Mn grain-boundary diffusion in the (101̄2)[12̄10] symmetric tilt GB of HCP Ru
functional: r2SCAN meta-GGA
remark: this method missed its lab check
E_seg relative to the most stable bulk Ru site (negative = bound): -0.38 eV